{"formula": "(010)-oriented orthorhombic CoFe3 surface", "sg": "Cmmm, No. 65", "case": "5.9 Å thick film", "xc": "DFT-PBEsol", "mean distance to the nearest neighbour [Å]": 2.398, "distance between the film's outermost nuclei [Å]": 3.995, "shortest distance between two atoms [Å]": 2.349}